DFT (r2SCAN) gives Sn at the coincidence interface of Ir(111) with Ti-terminated TiN(111) (most stable site, one solute atom per 1.02 nm², matched at 16:13 surface cells, rotated by 13.9°, TiN strained by 0.8% and 0.8%) (remark: an idealized interface, with no sites tried inside the TiN) a nearest Ir neighbor distance of the Sn solute of 2.74 Å, a Bader charge of the Sn solute of 1.09 e, a Hirshfeld magnetic moment of the Sn solute of 0.00 Bohr magnetons and an atomic volume of the Sn solute (Voronoi) of 15.5 Å³.